[HSE12s+SOC] orthorhombic Ca1 Ga1 Ir1 Sn1 [Cmc2_1], at a pressure of 1 GPa: density of states within about 0.2 eV of the Fermi level = 0.384 states/eV per atom
[r2SCAN meta-GGA] cubic Ge1 Mn1 V1 W1 [F-43m] (remark: not the ground state; doubtful): density of states within about 0.2 eV of the Fermi level = 0.784 states/eV per atom, mean Fermi velocity = 3.271 10⁵ m/s